triclinic SnSi$_{2}$O$_{5}$ in P$\bar{1}$ was studied in r2SCAN+rVV10, where its atomic volume equals 13.9 Å3/atom.

Within r²SCAN, monoclinic V$_{2}$ZrSc$_{6}$YLi$_{2}$N$_{11}$ in Pm is found to have an atomic volume of 10.9 Å3/atom.

orthorhombic WAg$_{4}$O$_{5}$ in Cmcm was studied in HSE06, where its atomic volume equals 21.2 Å3/atom.

Within r2SCAN+rVV10, rhombohedral Ni$_{3}$CoScAs$_{4}$ in R3m is found to have an atomic volume of 15.0 Å3/atom.